Simulation summary

BaTiO3 in the perovskite structure with 3 La and 3 Al substituting for Ba and Ti, respectively, per 8 f.u., one quasi-random cell, stress-free, space group Cm, pseudocubic axes a ≤ b ≤ c
functional: PBEsol
remark: the same calculation in PBEsol on the r2SCAN+rVV10 structure missed its lab check
ε_∞ along a: 5.71
ion-clamped dielectric constant along b: 5.79
optical dielectric constant along the c axis: 5.79